DFT results

LDA gives Al5As2Sb3 (space group I-4m2) (remark: doubtful: it includes the strain energy of another functional's geometry) a heat of formation of -0.24 eV per atom.

As measured, GaAsO4 (P3121) has a formation enthalpy of -240.6 kcal/mol (298 K). r2SCAN predicts that cubic GaAsO₄ (space group F4̄3m) has a heat of formation of -1.52 eV per atom.

r2SCAN predicts that tetragonal TaIrAuNi (space group I4̄m2) has a heat of formation of -0.30 eV per atom.

PET-OMat-S (machine-learned potential) gives trigonal ordered Ti₀.₅Zr₀.₅VN₂ (space group P3m1) a heat of formation of -1.33 eV per atom.

LDA gives Ti5Ir (space group Cmmm) (remark: doubtful: it includes the strain energy of another functional's geometry) a heat of formation of -0.36 eV per atom.

PBEsol predicts that cubic K₂ZrWO₆ (space group Fm3̄m) has a heat of formation of -2.63 eV per atom.

PBEsol gives hexagonal Hf₂GeN (space group P6₃/mmc) a heat of formation of -1.23 eV per atom.

r2SCAN gives trigonal NaLiMgS₂ (space group P3m1) a heat of formation of -1.55 eV per atom.

vdW-DF-cx gives orthorhombic CoPtSi₂ (space group Pmn2₁) (remark: doubtful: it includes the strain energy of another functional's geometry) a heat of formation of -0.61 eV per atom.

PBEsol gives LaPdSi (space group P-6m2) a heat of formation of -0.92 eV per atom.

PET-MAD-S 1.6 (machine-learned potential) predicts that orthorhombic Nb₂Ru₂CN₂ (space group Imm2) has a heat of formation of -0.26 eV per atom.

HSE06 predicts that monoclinic Sr₂LaHfO₆ (space group C2/m) has a heat of formation of -2.94 eV per atom.